DFT results

α-cristobalite SiO2(101) slab with single (Q3) silanols at a coverage of 4.9 nm⁻², C atom (in C8H19HfN2; bonded to 2 H, N and C; one of 3 alike) of the adsorbed product of the step O-Hf(NEt2)3* → O-Hf(NEt2)(NEtCHMe)* + HNEt2 (earlier: Hf(NEt2)4 binds at O-H and loses NEt2 as HNEt2), coverage = 0.61/nm2 / HSE06 ΔSCF on r2SCAN+rVV10 geometries (remark: its lab check passed, but had no case like this; the product may have lower forms) / C 1s core ionization energy (relative to the vacuum level of the surface with no adsorbate, calibrated using one experimental peak) 290.65 eV